Simulation summary

Hf0.5Zr0.5O2 (polar orthorhombic, No. 29) doped with Sr and Ta on 3.12% and 6.25% of the cation sites respectively, fully relaxed, single Zr15Hf14Ta2SrO64 SQS by r2SCAN+rVV10 -> mean Bader net atomic charge on tantalum 3.04 e, mean Bader net atomic charge on hafnium 2.73 e, mean Bader net atomic charge on zirconium 2.69 e, mean Bader net atomic charge on strontium 1.59 e, mean Bader net atomic charge on oxygen -1.35 e
t-phase Hf0.5Zr0.5O2 (space group P42/nmc) with 3.12 cation% Mg and 6.25 cation% Ta, fully relaxed, single Zr15Hf14Ta2MgO64 SQS by r2SCAN+rVV10 (remark: the tetragonal cell is distorted, and is tetragonal only on average) -> mean Bader net atomic charge on tantalum 3.03 e, mean Bader net atomic charge on hafnium 2.74 e, mean Bader net atomic charge on zirconium 2.70 e, mean Bader net atomic charge on magnesium 1.77 e, mean Bader net atomic charge on oxygen -1.35 e
Mg/Ta co-doped orthorhombic Pbcn HfO2 with 3.12% Mg and 6.25% Ta on the cation sites, fully relaxed, single Hf29Ta2MgO64 SQS by r2SCAN+rVV10 -> mean Bader net atomic charge on tantalum 3.06 e, mean Bader net atomic charge on hafnium 2.74 e, mean Bader net atomic charge on magnesium 1.77 e, mean Bader net atomic charge on oxygen -1.36 e